1. amorphous SiO$_2$ with a surface Si-CH$_3$ density of 4.1 nm⁻², Hf atom (bonded to 4 O, and to O of the surface) of intact adsorbed Hf(OEt)4, coverage 0.34 per nm²: PBEsol ΔSCF on r2SCAN+rVV10 geometries (remark: its lab check passed, but had no case like this; one small patch, and a learned potential made the glass; its calibration, in a metal, may not carry over; less sure for a transition metal in a compound) core-level Hf 4f7/2 binding energy (from the vacuum level of the adsorbate-free surface, calibrated to one measured line) 20.28 eV
2. SiC [F-43m], interstitial He at the C core of the 90° Shockley partial, Burgers vector 1/6⟨112⟩, line along ⟨110⟩, glide plane (111), core structure: glide set, with the double-period reconstruction, one defect per 12.3 Å of line: HSE06 on r2SCAN geometries (remark: the same calculation in r2SCAN missed its lab check in Si) binding energy to the dislocation (positive if they attract, charge 0) 1.15 eV
3. Al(C$_2$H$_5$)F$_2$/Ni$_2$Al$_3$(10-11) (Al-terminated): rev-vdW-DF2 (remark: this method missed its lab check) adsorption energy (negative if bound) -2.36 eV, formation energy (against Al(s), CH4(g), HF(g) and H2(g)) -3.61 eV
4. initially bare cubic TaN(100), then modified (N replaced by O: 5.2 per nm²), recoil ejection of O from the surface, kick along the outward normal to the O atom, which has 2 O-Ta bonds to the surface and is outermost, 0.77 nm² cell at 0 K, one trajectory after a recoil of 9.127 eV: r2SCAN molecular dynamics rise of the O (at 5.32 fs) 0.54 Å, rise of the O (at 11.77 fs) 1.06 Å, rise of the O (at 20.36 fs) 1.58 Å, rise of the O (at 29.19 fs) 2.00 Å, rise of the O (at 43.96 fs) 2.58 Å, rise of the O (at 58.46 fs) 3.05 Å